First-principles data

Crystal; Theory; Remark; Distance to the nearest Ni atom (at the step's foot) [Å]; Bader charge (at the step's foot) [e]; Magnitude of its Hirshfeld spin moment (at the step's foot) [μB]
single niobium adatom at an A-type step, with its square microfacet, on Ni(111); RPBE; the adatom is metastable, as it's lower once it enters or rearranges the surface; 2.36; 0.92; 0.33